Task: estimate the DFT-r2SCAN result for the (110) surface of Cs4KAu5 [P4/mmm] (11.7 Å film).
Answer: surface energy γ 0.20 J/m²

Task: estimate the DFT-r2SCAN result for a (010) slab of Sc3NiCu2 [Cmmm] (13.4 Å film).
Answer: surface energy γ 1.39 J/m²

Task: estimate the HSEsol result for the (110) surface of MgZrZn2 [Fm-3m] (16.1 Å film) (remark: doubtful: it includes the strain energy of another functional's geometry).
Answer: surface energy γ 1.36 J/m²

Task: estimate the TM result for a (010) slab of ordered Hg0.5Zn0.5S0.75Se0.25 [Cm] (10.0 Å film) (remark: doubtful: it includes the strain energy of another functional's geometry).
Answer: surface energy γ 0.30 J/m²